Simulation summary

When the band of the C-H stretch of CH3 bonded to N (the lower in wavenumber of 2 such; one mode per cell) at the reacting site after the step SiMe3(NMe2) → SiMe3* + NMe2* on Ru(0001), with a quarter layer of O in hcp hollows (2×2) (1.0 nm² cell) is calculated with r2SCAN+rVV10 (remark: not checked against measurements; the product may have lower forms), the infrared band strength per cell for out-of-plane polarisation is 5.3 km/mol. We ran r2SCAN+rVV10 on the band of the scissor of CH2 bonded to two C (one mode per cell) at the reacting site after the step Si-H* + Ru(EtCp)(dmpd) → Si-Ru(EtCp)* + Hdmpd (dmpd = 2,4-dimethylpentadienyl) on Si(100)-(2×1):H with one H bonded to each Si of every dimer (1.2 nm² supercell) (remark: not checked against measurements; the product may have lower forms) and found that its infrared band strength per cell for out-of-plane polarisation is 2.0 km/mol. We ran DFT (PBEsol) on the band of the torsion of OH bonded to Si (one mode per cell) at the reacting site before the step Si-O-H* + HfCl4 → Si-O-HfCl3* + HCl (earlier: SiCl4 binds at O-H and loses Cl as HCl, then H2O replaces the grafted group's Cl with OH, releasing HCl (three times)) on SiO2(101) (α-cristobalite, 4.9 single silanols/nm²) (1.6 nm² supercell) (remark: not checked against measurements; less sure, as it couples to atoms that were held) and found that its infrared band strength per cell for out-of-plane polarisation is 0.1 km/mol. We ran DFT (PBEsol) on the band of the C-C stretch of CH2 bonded to C and Ru (mixed with the umbrella of CH3 bonded to C; scissor of CH2 bonded to C and Ru; the higher in wavenumber of 2 such; one mode per cell) at the reacting site after the step Ru(dmbd)(CO)3 → Ru(dmbd)(CO)2* + CO (dmbd = 2,3-dimethylbutadiene) on surface-hydroxylated α-Al2O3(0001) with bridge-bonded OH at an areal density of 15.3 nm⁻² (1.4 nm² supercell) (remark: not checked against measurements; the product may have lower forms) and found that its infrared band strength per cell for out-of-plane polarisation is 0.0 km/mol.